First-principles data

* ordered Ti3Ga0.5Al0.5 (space group Fm-3m, #225): r²SCAN maximum local moment m_max 0.47 μB, magnetization 0.00 T, abs((N_↑ − N_↓)/(N_↑ + N_↓)) at E_F 0.00 %, FM stabilisation energy against the most favourable competing order -6 meV per magnetic atom
* diiron arsenide (space group Amm2, #38), (102) facet: r²SCAN surface formation energy 0.72 J m-2
* ScGeF7 (space group Imma, #74): r2SCAN+rVV10 density 3.32 g/cm^3, energy of cohesion 4.95 eV per atom
* Mn2FeGe (space group P4/mmm, #123): r²SCAN net magnetic moment μ 0.00 Bohr magnetons per atom
* Mn2GaC MAX phase (space group P63/mmc, #194): r²SCAN formation energy from the elements -0.16 eV per atom
* W4CrFePtCu (space group P4/nmm, #129): r²SCAN V/N 14.7 Å^3/atom
* Ag2Bi3Te6 (space group R-3m), no spin: r2SCAN+rVV10 density 7.96 g/cm^3, energy of cohesion 2.82 eV per atom, density of states at the Fermi level 0.489 per eV per atom
* Mg2GeO4 (space group Imma): r²SCAN formation energy from the elements -2.52 eV per atom
* LaInSe3 (space group Cmcm): r2SCAN+rVV10 net magnetic moment μ 0.00 Bohr magnetons per atom
* BaCo2SnN2 (space group Pmmm, #47): r²SCAN net magnetic moment μ 0.00 Bohr magnetons per atom
* Bi4O5S (space group Aea2, #41): r2SCAN+rVV10 computed lowest direct bandgap 1.88 eV
* Ga2ZrO5 (space group Pbam, #55): r²SCAN density 6.18 g/cm^3, decomposition energy (negative if stable) 122 meV/atom, energy of cohesion 5.78 eV per atom
* Mn2FeGeO6 (space group Pna21): r2SCAN+U bulk modulus B_0 149 GPa
* BiNiO2F (space group P4mm, #99): r2SCAN+rVV10 net magnetic moment μ 0.00 Bohr magnetons per atom
* WFe4B2P (space group I4/mcm, #140), (001) facet: r²SCAN surface formation energy 1.58 J m-2
* sodium tin bromide (space group R3c, #161): r2SCAN+rVV10 net magnetic moment μ 0.00 Bohr magnetons per atom
* LaMnHfO5 (space group Pna21, #33): r2SCAN+U formation energy from the elements -3.29 eV per atom
* Ir5Bi (space group P4/nmm): r²SCAN V/N 18.2 Å^3/atom
* Na2MgSc2Te5 (space group C2/m): r2SCAN+rVV10 density 4.75 g/cm^3, decomposition energy (negative if stable) 17 meV/atom, energy of cohesion 3.82 eV per atom
* L12 Mn3Ir (space group Pm-3m, #221), (221) facet: r²SCAN surface formation energy 2.11 J m-2
* Ga2GeSi2Te3 (space group R3m, #160): optB86b-vdW density 4.97 g/cm^3, decomposition energy (negative if stable) 41 meV/atom, density of states at the Fermi level 0.08 per eV per atom
* MnVF4 (space group Cmmm, #65), (100) facet: r2SCAN+U surface formation energy 0.60 J m-2
* Co3Ni (space group P63/mmc, #194): PBEsol net magnetic moment μ 1.37 Bohr magnetons per atom
* Sc4Ni2In3Si (space group I4/mmm): r²SCAN V/N 20.1 Å^3/atom